[DFT-PBEsol] alpha-cristobalite SiO2 (101) surface carrying 4.9 × 10¹⁴ single silanols/cm², band of the O-H stretch of OH bonded to B (one mode per cell) at the reacting site before the step B-O-H* + Hf(NMe2)4 → B-O-Hf(NMe2)3* + HNMe2 (earlier: BCl3 binds at O-H and loses Cl as HCl, then H2O replaces the grafted group's Cl with OH, releasing HCl (twice)), supercell cross-section 1.6 nm² (remark: not checked against measurements): out-of-plane IR intensity per cell = 44 km/mol
[r²SCAN+rVV10] adsorbate-free Si(001)-(2x1), band of the bend of SiH bonded to three Si (2 modes per cell) at the reacting site after the step AsH3(g) → AsH2* + H* (at the two atoms of one dimer (bare Si and bare Si)), supercell cross-section 2.4 nm² (remark: not checked against measurements; the product may have lower forms): out-of-plane IR intensity per cell = 0.1 km/mol